DFT (r2SCAN) predicts that a free-standing [100] NW (diameter 0.75 nm) of Mo in #229 (9 atoms per unit cell) (remark: not checked against measurements; magnetic here, unlike the bulk, perhaps spuriously) has a per-atom excess energy E_exc vs. bulk (0 K) of 1.647 eV per atom and an energy relative to bulk, normalised to the nominal surface area (T = 0 K) of 3.17 J/m².

ωB97M-V without VV10//ωB97X-D3(BJ) gives gaseous AsCl2 (name: arsenic dichloride) (remark: not checked against measurements) a static isotropic electronic polarizability α_iso of 8.91 Å^3.

ωB97M-V//ωB97X-D3(BJ) gives the gas-phase dissociative electron attachment e⁻ + GeH2Et2 → GeH2Et + C2H5⁻ (remark: not checked against measurements) a thermochemical threshold at 0 K of 3.41 eV.

transition-state theory on rev-vdW-DF2//r²SCAN+rVV10 gives the reaction O-H* + InCp → O-In* + CpH (InCp = (cyclopentadienyl)indium) at a full inhibitor layer of (dimethylamino)trimethylsilane (bound by SiMe3(NMe2) + H* → SiC3H9* + C2H7N; 2.8 per nm²) on a-SiO₂ (4.1 OH/nm²) (1.45 nm² supercell, gas pressure 10 Pa) (remark: not checked against measurements; one patch of a glass that a learned potential made; the slab has a lower form; with estimated vibrations) an Arrhenius Ea of the reaction from the adsorbed state at 250 °C of 1.46 eV, a log10 of the forward rate constant from the adsorbed state (s⁻¹) at 250 °C of -0.9, a log10(k_−1/s⁻¹) for the reverse step at 250 °C of 1.4 and a log10 of the reactive sticking coefficient at 250 °C of -14.5.

PBE0-D3(BJ) on r²SCAN+rVV10 geometries gives the reaction Zr-O + H2 → Zr-H + H-O of one molecule with one Zr-O bond in glassy ZrO₂ (one bond selected for low product energy, r = 2.16 Å, CN(attacked Zr) = 6 O, CN(leaving O) = 3 Zr, angles to the bond at the leaving atom 101° and 102°) (remark: not checked against measurements; a learned potential made the glass; other bonds change too; the search is unsure in glasses with a metal; includes a lasting rearrangement of the glass) an energy of the molecular precursor state relative to the gas-phase molecule plus the empty glass of 0.94 eV.

ωB97M(2)//PBE0-D3(BJ) gives the gas-phase reaction IrHF2 → IrF + HF (remark: not checked against measurements; spin-orbit coupling is treated only roughly) a ΔH_rxn at 298 K of 212.3 kJ mol⁻¹.

r²SCAN+rVV10 predicts that chlorine-modified In₂O₃(111) (bixbyite, bare starting surface, 1.7 substitutions/nm², each replacing one O with 2 Cl) (1.78 nm² slab cell) has a back bonds broken per computational cell of 0.0.

B3LYP-D4/C-PCM with 12 explicit outer waters gives aqueous [Mn(OH)4]²⁻ (tetrahedral, sextet) an average Mn–OH bond length of 2.068 angstrom, an average number of solute–outer water hydrogen bonds with the solute as donor of 3.5 and an average hydrogen-bond number ⟨NHB⟩ (donor: outer waters, acceptor: solute) of 8.

r²SCAN with half a core hole gives an O atom (of a hydroxyl; neighbours Zn at 2.09 Å (which has 4 O), In at 2.18 Å (5 O), In at 2.23 Å (5 O); H at 1.027 Å; 1.03 Å from the defect) at interstitial H (charge +1; as a hydroxyl; nearest metals In at 2.4 Å, In at 2.6 Å, Zn at 2.8 Å, Zn at 2.8 Å and Ga at 2.8 Å) in amorphous InGaZnO4 (cooled at 270 K/ps) (1 eV broadening, energy scale calibrated to ZnO's measured peak) (remark: such values missed their lab check; a learned potential made the glass) an O K-edge onset energy (σ = 0.25 Mb) of 532.80 eV, a spectral centroid Ec of the oxygen K-edge absorption in the range 528 to 548 eV of 540.07 eV, a position of the 1st of 4 absorption peaks at the O K edge of 534.6 eV, a photon energy of O K-edge absorption peak 2 of 4 of 537.8 eV, an O K-edge absorption peak energy (3rd of 4 peaks) of 541.7 eV and a position of the 4th of 4 absorption peaks at the O K edge of 545.9 eV.

RPBE gives a near-interface Si dangling bond with three O neighbours in SiO₂ on the polar 4H-SiC surfaces (4.6 Å into the amorphous SiO2 from interface 1, the Si face, (0001), of 4H-SiC against SiO2, total charge 0, reaction: Si• + NH3 → Si-NH2 + H) (remark: one path at one site in one model; the bonds that change differ from those named; not checked against measurements) an ETS relative to neutral DB + NH₃(g) of 0.94 eV and an energy change from the isolated neutral dangling bond and gaseous NH₃ to the final state of 0.63 eV.

ωB97M-V/C-PCM//B3LYP-D4 predicts that the aqueous cleavage of the Si-N bond of Si(NH2)2-NH in the ring Si(NH2)2NH(SiH2NH) (a cluster model of silicon nitride) by water (neat H₂O, 3 added explicit H₂O, associative route other than the lowest-lying one located) (remark: this method missed its lab check; ωB97M-V's Si-N barriers are far below those from measured etch rates) has an effective activation Gibbs energy at 25 °C (maximum rise above the lowest preceding minimum, reactants included) of 81.7 kJ mol⁻¹.

PBE0-D3(BJ)//ωB97X-D3(BJ) predicts that the gas-phase DEA reaction e⁻ + BeO → Be + O⁻ (remark: not checked against measurements) has a thermochemical threshold at 0 K of 3.03 eV.

ωB97X-D3(BJ) predicts that gaseous GeCl2(NMe2)2⁻ (doublet, anion of: dichlorobis(dimethylamino)germane) has a Hirshfeld charge of the germanium atom of 0.31 e, a Hirshfeld charge per Cl atom of -0.38 e, a net Hirshfeld charge of each dimethylamido group of -0.27 e, a spin population (Hirshfeld) of the germanium atom of 0.48, a Hirshfeld spin population on each Cl atom of 0.18 and a spin population per NMe2 group (Hirshfeld) of 0.08.

DFT (r2SCAN) gives an O atom (bonded to 3 In; to 4 In without the defect; 3.79 Å from the defect) at an O vacancy (charge +2; the missing O was bonded to 2 In and 2 Zn; nearest metals Zn at 2.0 Å, In at 2.4 Å, In at 2.4 Å, Zn at 3.0 Å and Ga at 3.4 Å) in amorphous In-Ga-Zn oxide (In:Ga:Zn = 1:1:2) (remark: not checked against measurements; a learned potential made the glass; includes a lasting rearrangement of the glass; without the cell's charged background, about 0.2 eV higher per unit of positive charge; with the core hole its sign may differ) an initial-state O 1s core-level binding energy shift relative to the O average in the defect-free film of 0.04 eV and an initial-state oxygen 1s core-electron binding energy minus that of the same atom without the defect of -0.09 eV.

DFT (r2SCAN) gives arsenic on the tungsten sublattice at the γus configuration for (112) slip by 1/2[111̄] in W in #229 (remark: not checked against measurements) an E_seg at the site nearest the fault plane, negative for binding of -1.661 eV.

r²SCAN-D4//ωB97X-D3(BJ) gives the gas-phase ion-pair formation e⁻ + Mo(iPrCp)H → Mo(iPrCp)⁺ (rearranged) + H⁻ + e⁻ (remark: not checked against measurements; a ground state's spin is unsure) a thermochemical threshold at 0 K of 7.98 eV.

rev-vdW-DF2 predicts that Hf(HCl)NCl adsorbed on Hf/N-terminated HfN(100) (remark: the program warned about an electronic state) has a Hf–N bond distance in the adsorbate of 1.91 angstrom.

hybrid DFT (HSE06) predicts that O vacancy with 2 added Cl atoms near the amorphous HfO₂/amorphous In₂O₃ interface (distance from interface 1 into the amorphous In₂O₃: 0.6 Å) (remark: one site in one model; a metastable level; includes a wider rearrangement of the stack; this method missed its lab check) has a Fermi level above the amorphous In₂O₃ VBM at which charge states +1 and 0 have equal formation energy of 1.04 eV.

r²SCAN molecular dynamics predicts that a knocked-on germanium atom in SiGe in #216 (PKA coordinated by 4 Si, 144-atom supercell, 0 K, recoil direction [0.17 -1 0.01], 48° from the direction to a bonded neighbor, impact parameter 1.6 Å with the Si atom 4.3 Å ahead) (remark: not checked against measurements; from the kinematics of one head-on collision with a free atom) has a threshold H ion energy for any lasting displacement damage of 333 eV, a threshold He ion energy for any lasting displacement damage of 90.9 eV, a threshold B ion energy for any lasting displacement damage of 39.9 eV, a threshold F ion energy for any lasting displacement damage of 27.4 eV, a threshold Ar ion energy for any lasting displacement damage of 19.7 eV and a threshold As ion energy for any lasting displacement damage of 18.0 eV.

hybrid DFT (HSE06) gives the fluorine-on-oxygen substitutional defect in Ga₂O₃ (amorphous) (for EF at the conduction band minimum and ½F₂ and ½O₂ reservoirs, at the oxygen site formerly bound to gallium at 1.82, 1.84 and 1.89 Å) (remark: a learned potential made the glass; not checked against measurements; one site in one model; the ion has left its site, so it's more like an interstitial near a neutral vacancy) a charged-state formation energy (q = -1) of 0.67 eV.

DFT (LDA) gives Zn/Hf co-doped zinc-blende GaN (12.5% Zn and 12.5% Hf, as fractions of cation sites) (zero external stress, random alloy modelled by one Ga₃₆Zn₆Hf₆N₄₈ SQS) (remark: not checked against measurements) a ΔE vs. wurtzite (B4) of -2.4 meV per formula unit.

HSE06-D3(BJ)//r²SCAN+rVV10 gives the reaction WF6 → WF5* + F* at a full inhibitor layer of acetic acid (bound by AcOH + OH* → C2H3O2* + H2O; 5.4 per nm²) on a-Al₂O₃ (7.2 OH/nm²) (in-plane cell area 1.11 nm²) (remark: not checked against measurements; from a constrained structure, not a true saddle; one patch of a glass that a learned potential made; the reference layer relaxed to a lower form; the slab has a lower form) a transition-state level, with the zero of energy at the separated reactants of 1.46 eV, an Ea from the adsorbed state of 1.92 eV and a transition-state energy difference between the inhibited and uninhibited surfaces (inhibited − uninhibited, each at its best site) of 2.96 eV.

PBEsol+SOC + a Boltzmann-Landauer line model gives a polycrystalline fcc Ir BEOL interconnect line with a 0.5 nm non-conducting liner (AR = 2 (depth/width), T = 295 K, fully diffuse walls (p = 0), grain size equal to line width) (remark: not checked against measurements; some of the line model's inputs missed their lab checks) a per-length wire resistance in a 8 nm wide trench of 1640 Ω/μm, a per-length wire resistance in a 10 nm wide trench of 848 Ω/μm, a per-length wire resistance in a 15 nm wide trench of 273 Ω/μm, a per-length wire resistance in a 20 nm wide trench of 128 Ω/μm and a per-length wire resistance in a 50 nm wide trench of 13.7 Ω/μm.

BEEF-vdW on rescaled rev-vdW-DF2 geometries gives substitutional Ti at the Mo site 2.4 Å below the Si-terminated (101̄1) surface of hexagonal MoSi₂ (remark: the same calculation in rev-vdW-DF2 missed its lab check on pure metals) a Ti_Mo defect formation energy with chemical potentials from solid Ti and solid Mo of -0.05 eV and a seg. energy (ref. like site at depth 4.6 Å, negative favors this site) of 0.20 eV.